* Bi<sub>4</sub>Al<sub>3</sub>GaO<sub>12</sub> in #3: mBEEF (remark: doubtful: it includes the strain energy of another functional's geometry) formation energy referenced to the Pcca phases of BiGaO<sub>3</sub> and BiAlO<sub>3</sub> 1.450 meV/atom